When Se (elemental selenium) [#152] (+2% strain along the [11-20] axis, no transverse cell relaxation) is calculated with PBE+D3(BJ), the mean nearest-neighbor separation is 2.440 angstrom, the shortest Se nearest-neighbour distance is 2.440 angstrom and the maximum first-shell Se–neighbour separation r$_{max}$ is 2.444 angstrom.
When CdCl$_{2}$ (cadmium dichloride) [#166] (using the CdBr$_{2}$ cell parameters) is calculated with PBE+D3(BJ), the mean nearest-neighbor separation is 2.689 angstrom and the mean bond length between the Cl site and its 3 nearest neighbours is 2.689 angstrom.
When neodymium bismuth oxide (Nd$_{2}$BiO$_{2}$) [#139] (ε$_{biax}$ = +2% in the (001) plane, all other strains zero) is calculated with GGA-PBEsol, the mean nearest-neighbor separation is 2.566 angstrom, the shortest Nd nearest-neighbour distance is 2.297 angstrom and the maximum first-shell Nd–neighbour separation r$_{max}$ is 2.297 angstrom.
When yttrium zirconium oxide (Y$_{2}$ZrO$_{5}$) [#62] (+3% strain along the [001] axis, no transverse cell relaxation) is calculated with GGA-PBEsol, the mean nearest-neighbor separation is 2.129 angstrom, the shortest O nearest-neighbour distance is 1.954 angstrom and the maximum first-shell O–neighbour separation r$_{max}$ is 2.434 angstrom.